First-principles data

According to LDA (VWN), HfNiPtPd in Pmmm (on the lattice of HfRhPtPd) has a density of states within about 0.2 eV of the Fermi energy of 0.244 states/eV per atom, a mean Fermi speed of 2.803 10⁵ m/s and a maximum spin magnetic moment on a single atom of 0.000 Bohr magnetons.

At the PET-MAD-S 1.6 (machine-learned potential) level, Al4NP2As in P-4m2 shows a formation energy per atom of -0.70 eV per atom.

At the HSE06 level, TiMo2Al in F-43m shows a calculated bandgap of 0.00 eV.

At the PBEsol level, Sr2LaNbO6 in R-3 shows a lowest zone-center optical phonon frequency (negative if imaginary) of 70.27 1/cm, an average ε_∞ of 4.698, a zero-frequency electronic refractive index (directional average) of 2.167 and a Δn (n_e − n_o) of -0.015.

According to PBEsol, antifluorite Li2Te (-1% biaxial strain in the (001) plane) has an ε(0) of 8.2.

At the PET-OMat-S (machine-learned potential) level, Fe2Co2Ni3Pt in Fmmm shows an average volume per atom of 11.8 Å^3/atom.

At the PBEsol+D3(BJ) level, SiSeS in I2_12_12_1 shows a formation energy per atom of -0.56 eV per atom.

According to HSE06, NaLiCuPS4 in I-4 has a highest Γ-point phonon frequency of the simulation cell of 546.0 1/cm.